a constant relaxation time in r²SCAN with spin-orbit coupling predicts that 1T-HfS2 [P-3m1] has an n-type Seebeck coefficient S (CRTA, n = 10²¹ cm⁻³, T = 600 K) of -140 μV K⁻¹ and a S (p-type, 10²¹ cm⁻³, 600 K, constant τ) of 95 μV K⁻¹. B3LYP predicts that TaO5P [No. 9] has a magnetic moment of 0.00 μB/atom. r²SCAN, quasi-harmonic to first order gives Mo2Ti3Si3C [No. 193] an axial thermal expansivity (1/c)(dc/dT) at room temperature from the r2SCAN meta-GGA of 10.3 ppm/°C. r2SCAN gives RhCa2H7 [No. 225] an E_f of -0.48 eV per atom.